{"formula": "(001) Fe2NiO3 surface", "sg": "I4/mmm", "case": "d_slab = 19.5 Å", "xc": "PET-OMat-S (machine-learned potential)", "surface energy per unit area [J m-2]": 0.56}
{"formula": "(100) NiAl5 surface", "sg": "Cmmm", "case": "d_slab = 5.9 Å", "xc": "PBE", "surface energy per unit area [J m-2]": 1.08}
{"formula": "(11-20) AuCu3 surface", "sg": "R-3m", "case": "d_slab = 5.4 Å", "xc": "EAM (force field)", "surface energy per unit area [J m-2]": 1.55}
{"formula": "(110) Re2AlB2 surface", "sg": "Cmmm", "case": "d_slab = 11.7 Å", "xc": "MACE-MPA-0 (machine-learned potential)", "surface energy per unit area [J m-2]": 2.57}
{"formula": "(10-10) NiAs-type SnCu surface", "case": "d_slab = 14.1 Å", "xc": "PET-OMAD-S (machine-learned potential)", "surface energy per unit area [J m-2]": 0.88}
{"formula": "(010) PtCu5 surface", "sg": "Cmmm", "case": "d_slab = 21.5 Å", "xc": "r2SCAN", "surface energy per unit area [J m-2]": 1.78}
{"formula": "(010) Zr3Ti2VC6 surface", "sg": "C2/m", "case": "d_slab = 14.3 Å", "xc": "PBE", "surface energy per unit area [J m-2]": 3.09}
{"formula": "(110) zircon-type lutetium phosphate surface", "sg": "I4_1/amd", "case": "d_slab = 9.6 Å", "xc": "r2SCAN", "surface energy per unit area [J m-2]": 1.14}
{"formula": "(010) ordered CaGeSe1.5Te1.5 surface", "sg": "Cm", "case": "d_slab = 4.8 Å", "xc": "PBEsol", "surface energy per unit area [J m-2]": 0.25}
{"formula": "(010) cubic palladium diselenide surface", "case": "d_slab = 9.4 Å", "xc": "PBE", "surface energy per unit area [J m-2]": 0.20}
{"formula": "(100) CuTiGe surface", "sg": "Cmcm", "case": "d_slab = 7.5 Å", "xc": "PBE", "surface energy per unit area [J m-2]": 1.61}
{"formula": "(11-20) ordered Ta0.5Nb0.5C surface", "sg": "P-6m2", "case": "d_slab = 9.1 Å", "xc": "PET-OMat-S (machine-learned potential)", "surface energy per unit area [J m-2]": 2.26}